DFT results

compound; symmetry; system; functional; calculated direct band gap [eV]
Ba4SiGeS4Se4; #6; -; PBEsol+D3; 2.080
Sc2GaAl2N5; R3m; -; HSE06 hybrid DFT; 2.749
In2Al2P3As; #160; -1% [0001] uniaxial strain; HSE06 hybrid DFT; 1.861
wolframite InTaO4; P2/c; -; HSE06 hybrid DFT; 5.535